Task: estimate the MACE-MPA-0+D3(BJ) (machine-learned potential) result for cubic La3YAl4O12 (Im-3m, #229).
Answer: highest Γ-point phonon frequency of the simulation cell 736.3 cm-1

Q: What does r2SCAN give for Ge incorporated on the P sublattice in tetragonal aluminium thiophosphate (I-4, #82) (12.5% Ge doping)?
A: The calculated largest energy gap near the Fermi level is 2.721 eV and the calculated energy separation between the highest filled and lowest empty states is 0.000 eV.

Task: estimate the LDA result for the (10-10) facet of hexagonal zirconium(III) nitride (P63/mmc, #194) (film thickness 8.2 Å).
Answer: surface energy per unit area 2.60 J m-2

Task: estimate the HSE06@PBE result for the (11-20) surface of RbYS2 (R-3m) (8.2 Å film).
Answer: electron affinity 1.58 eV

Q: What does LDA give for the (001) facet of α-cristobalite silicon(IV) oxide (P43212, #96) (film thickness 7.1 Å)?
A: The electron affinity is 4.91 eV.
In experiments on SiO2 (amorphous), the electron affinity is 0.9 eV (298 K).

Task: estimate the PET-OMAD-S (machine-learned potential) result for the (111) surface of Ag3Zn (Pm-3m) (4.6 Å film).
Answer: surface energy per unit area 0.96 J m-2

Task: estimate the PBEsol result for Sn2GeSiO8 (Cmm2).
Answer: cell parameter a 6.407 Å, lattice parameter b 6.422 Å and length of lattice vector c 6.027 Å

Task: estimate the PBE result for the (10-10) facet of rhombohedral HfZrC2 (R-3m, #166) (film thickness 4.8 Å).
Answer: average DOS within approximately ±0.2 eV of the Fermi level 0.899 states/eV per atom